Computed values

Q: What does GGA-PBE give for ZrSi2Ge3 (P3m1) (remark: doubtful: the gap is so narrow that the bands may be inverted)?
A: The hole effective mass (harmonic mean over directions) is 0.254 m₀.

Q: What does WC give for Sc5AlN6 (P-6m2)?
A: The hole effective mass (harmonic mean over directions) is 0.351 m₀.